## monoclinic Sc3Te2Se (C2/m, No. 12)
r2SCAN results
width of the photon-energy interval showing hyperbolic behaviour: 0.00 eV
C*ab: 17
L*: 54
red–green coordinate a*: 16
CIE b*: -4
lowest plasma energy Ep over electric-field directions: 1.38 eV